First-principles data

1. fluorinated (1̄11)-oriented slab of monoclinic HfO₂ with 18.3 × 10¹⁴ fluorine atoms per cm², reaction Hf* + 4 F* + 4 HBr(g) → Hf vacancy + HfBr4(g) + 4 HF(g) at a top Hf atom (originally bonded to 6 F; already out on the surface, 6.3 Å from its lattice site), in a rebuilt form of the surface, 1.31 nm² cell: HSE06-D3(BJ)//r2SCAN+rVV10 (remark: r2SCAN+rVV10 missed its lab check on which materials etch; the surface has many rebuilt forms, and lower ones may exist; the surface is metastable, as it has a lower form) overall energy of reaction per atom etched 2.87 eV
2. GaF₃(011̄2) with an extra GaF₃ formula unit, reaction Ga* + 3 F* + TMEDA(g) → GaF3(TMEDA)(g) (TMEDA = tetramethylethylenediamine) at the added Ga atom (originally bonded to 6 F), 2.01 nm² cell: r2SCAN+rVV10 (remark: not checked against measurements) overall energy of reaction per atom etched 0.64 eV
3. (101̄4) facet of MnCl₂, reaction Mn* + 2 Cl* + N2H4(g) → Mn vacancy + MnCl2(N2H4)(g) at a top Mn atom (originally bonded to 5 Cl), 1.58 nm² cell: RPBE//r2SCAN+rVV10 (remark: not checked against measurements) overall energy of reaction per atom etched 0.28 eV
4. ZrF₄(s) [C2/c], etch reaction ZrF4(s) + 4 Htfac(g) → Zr(tfac)4(g) + 4 HF(g) (tfac = trifluoroacetylacetonate): rev-vdW-DF2//r2SCAN+rVV10 (remark: only r2SCAN+rVV10 has a lab check's verdict) overall energy of reaction per atom etched 2.02 eV
5. YF₃(010) with an extra YF₃ formula unit, reaction Y* + 3 F* + CH4(g) → YF2(CH3)(g) + HF(g) at the added Y atom (originally bonded to 6 F), 1.66 nm² cell: RPBE//r2SCAN+rVV10 (remark: r2SCAN+rVV10 missed its lab check on which materials etch) overall energy of reaction per atom etched 4.56 eV
6. rutile-structured SnO₂(110) after surface fluorination to 9.3 F/nm², reaction Sn* + 4 F* + 2 Hacnac(g) → Sn vacancy + SnF2(acnac)2(g) + 2 HF(g) (acnac = 4-iminopent-2-en-2-olate) at a top Sn atom (originally bonded to 5 O and 1 F), 1.29 nm² cell: rev-vdW-DF2//r2SCAN+rVV10 (remark: r2SCAN+rVV10 missed its lab check on which materials etch; sensitive to the slab's thickness) overall energy of reaction per atom etched 3.84 eV
7. bulk PdCl2 [Pnnm], etch reaction PdCl2(s) + CH3CN(g) → PdCl2(CH3CN)(g): RPBE//r2SCAN+rVV10 (remark: only r2SCAN+rVV10 has a lab check's verdict) overall energy of reaction per atom etched 0.46 eV
8. LaCl₃(s) [P63/m], etch reaction LaCl3(s) + CF3COOH(g) → LaCl2(CF3COO)(g) + HCl(g): ωB97M-V//r2SCAN+rVV10 (remark: only r2SCAN+rVV10 has a lab check's verdict) overall energy of reaction per atom etched 3.50 eV
9. (111) facet of SrF₂, reaction Sr* + 2 F* + 2 NH3(g) → Sr vacancy + SrF2(NH3)2(g) at a top Sr atom (originally bonded to 7 F), 1.29 nm² cell: rev-vdW-DF2//r2SCAN+rVV10 (remark: not checked against measurements) overall energy of reaction per atom etched 4.65 eV
10. α-Al₂O₃(0001) slab with a fluorinated surface holding 15.3 F per nm², reaction Al* + 3 F* + 2 N2H4(g) → Al vacancy + AlF3(N2H4)2(g) at a top Al atom (originally bonded to 3 O and 3 F), 1.37 nm² cell: RPBE//r2SCAN+rVV10 (remark: not checked against measurements) overall energy of reaction per atom etched 0.33 eV
11. CaF₂(s) [Fm-3m], etch reaction CaF2(s) + 2 H(Me2amd)(g) → Ca(Me2amd)2(g) + 2 HF(g) (Me2amd = N,N'-dimethylacetamidinate): HSE06-D3(BJ)//r2SCAN+rVV10 (remark: only r2SCAN+rVV10 has a lab check's verdict) overall energy of reaction per atom etched 5.08 eV
12. fluorinated MgO(111), with 13.1 F per nm², reaction Mg* + 2 F* + CH4(g) → Mg vacancy + MgF(CH3)(g) + HF(g) at a top Mg atom (originally bonded to 3 O and 3 F), 1.22 nm² cell: rev-vdW-DF2//r2SCAN+rVV10 (remark: r2SCAN+rVV10 missed its lab check on which materials etch) overall energy of reaction per atom etched 8.25 eV
13. (110) facet of CoF₂, reaction Co* + 2 F* + 2 Hhfac(g) → Co vacancy + Co(hfac)2(g) + 2 HF(g) at a top Co atom (originally bonded to 5 F), 1.25 nm² cell: r2SCAN+rVV10 (remark: this method missed its lab check on which materials etch; another spin state is close in energy) overall energy of reaction per atom etched 2.58 eV
14. chlorinated m-HfO₂(1̄11) with 9.2 Cl/nm², reaction Hf* + 4 Cl* + 3 H2O(g) → Hf vacancy + HfCl(OH)3(g) + 3 HCl(g) at a top Hf atom (originally bonded to 4 O and 3 Cl), 1.31 nm² cell: RPBE//r2SCAN+rVV10 (remark: r2SCAN+rVV10 missed its lab check on which materials etch; includes the strain of a crowded layer; may include a rearrangement of the surface) overall energy of reaction per atom etched -1.48 eV
15. MgF₂(s) [P42/mnm], etch reaction MgF2(s) + Htfac(g) → MgF(tfac)(g) + HF(g) (tfac = trifluoroacetylacetonate): HSE06-D3(BJ)//r2SCAN+rVV10 (remark: only r2SCAN+rVV10 has a lab check's verdict) overall energy of reaction per atom etched 3.34 eV
16. SnF₄(s) [I4/mmm], etch reaction SnF4(s) + 4 HCOOH(g) → Sn(HCOO)4(g) + 4 HF(g): r2SCAN+rVV10 overall energy of reaction per atom etched 1.57 eV
17. CuBr(s) [F-43m], etch reaction CuBr(s) + 2 NH3(g) → CuBr(NH3)2(g): HSE06-D3(BJ)//r2SCAN+rVV10 (remark: only r2SCAN+rVV10 has a lab check's verdict) overall energy of reaction per atom etched 0.54 eV
18. (011̄2) facet of InF₃, reaction In* + 3 F* + 2 N2H4(g) → In vacancy + InF3(N2H4)2(g) at a top In atom (originally bonded to 6 F), 1.17 nm² cell: rev-vdW-DF2//r2SCAN+rVV10 (remark: not checked against measurements) overall energy of reaction per atom etched 1.68 eV
19. alpha-AlF₃ (011̄2), 6-fold coordinated site, reaction Al* + 3 F* + HCOOH(g) → Al vacancy + AlF2(HCOO)(g) + HF(g) at a top Al atom (originally bonded to 6 F), 1.92 nm² cell: HSE06-D3(BJ)//r2SCAN+rVV10 (remark: r2SCAN+rVV10 missed its lab check on which materials etch) overall energy of reaction per atom etched 4.96 eV
20. fluorinated (111) facet of bixbyite In₂O₃ carrying 3.4 F per square nanometre, reaction In* + 3 F* + 3 CH3COOH(g) → In vacancy + In(CH3COO)3(g) + 3 HF(g) at a top In atom (originally bonded to 3 O and 3 F), 1.78 nm² cell: HSE06-D3(BJ)//r2SCAN+rVV10 (remark: r2SCAN+rVV10 missed its lab check on which materials etch) overall energy of reaction per atom etched 4.70 eV
21. LiF(s) [Fm-3m], etch reaction LiF(s) + CH3SH(g) → Li(SCH3)(g) + HF(g): ωB97M-V//r2SCAN+rVV10 (remark: only r2SCAN+rVV10 has a lab check's verdict) overall energy of reaction per atom etched 3.73 eV
22. crystalline Ni [Fm-3m], etch reaction Ni(s) + 4 PF3(g) → Ni(PF3)4(g): RPBE//r2SCAN+rVV10 (remark: only r2SCAN+rVV10 has a lab check's verdict) overall energy of reaction per atom etched -1.39 eV
23. (111) facet of CdF₂, reaction Cd* + 2 F* + 2 HBr(g) → Cd vacancy + CdBr2(g) + 2 HF(g) at a top Cd atom (originally bonded to 7 F), 1.50 nm² cell: HSE06-D3(BJ)//r2SCAN+rVV10 (remark: r2SCAN+rVV10 missed its lab check on which materials etch) overall energy of reaction per atom etched 1.84 eV
24. (1̄11) facet of HfF₄, reaction Hf* + 4 F* + 4 Hacac(g) → Hf vacancy + Hf(acac)4(g) + 4 HF(g) at a top Hf atom (originally bonded to 6 F), 1.78 nm² cell: RPBE//r2SCAN+rVV10 (remark: r2SCAN+rVV10 missed its lab check on which materials etch) overall energy of reaction per atom etched 3.05 eV
25. amorphous HfOF2, reaction Hf* + 4 F* + 3 HCOOH(g) → Hf vacancy + HfF(HCOO)3(g) + 3 HF(g) at a top Hf atom (originally bonded to 6 F), 1.39 nm² cell: r2SCAN+rVV10 (remark: this method missed its lab check on which materials etch; one site of one small amorphous model) overall energy of reaction per atom etched 3.33 eV
26. fluorinated (111) facet of bixbyite Y₂O₃ carrying 3.1 F per square nanometre, reaction Y* + 3 F* + HI(g) → Y vacancy + YF2I(g) + HF(g) at a top Y atom (originally bonded to 3 O and 3 F), 1.94 nm² cell: r2SCAN+rVV10 (remark: this method missed its lab check on which materials etch) overall energy of reaction per atom etched 8.75 eV
27. anatase TiO₂(101) fluorinated to 10.3 F per nm², reaction Ti* + 4 F* + 3 SiH4(g) → Ti vacancy + TiH3F(g) + 3 SiH3F(g) at a top Ti atom (originally bonded to 4 O and 2 F), 1.16 nm² cell: r2SCAN+rVV10 (remark: this method missed its lab check on which materials etch) overall energy of reaction per atom etched 6.90 eV
28. PbF₂(s) [Fm-3m], etch reaction PbF2(s) + 2 HI(g) → PbI2(g) + 2 HF(g): rev-vdW-DF2//r2SCAN+rVV10 (remark: only r2SCAN+rVV10 has a lab check's verdict) overall energy of reaction per atom etched 0.98 eV
29. (101̄4) facet of CoCl₂, reaction Co* + 2 Cl* + 2 Hdmae(g) → Co vacancy + Co(dmae)2(g) + 2 HCl(g) (dmae = 2-dimethylaminoethoxide) at a top Co atom (originally bonded to 5 Cl), 1.49 nm² cell: HSE06-D3(BJ)//r2SCAN+rVV10 (remark: r2SCAN+rVV10 missed its lab check on which materials etch) overall energy of reaction per atom etched 3.32 eV
30. (110) facet of NiF₂, reaction Ni* + 2 F* + H2(g) → Ni vacancy + NiHF(g) + HF(g) at a top Ni atom (originally bonded to 5 F), 1.20 nm² cell: r2SCAN+rVV10 (remark: this method missed its lab check on which materials etch; a structure isn't fully relaxed) overall energy of reaction per atom etched 6.64 eV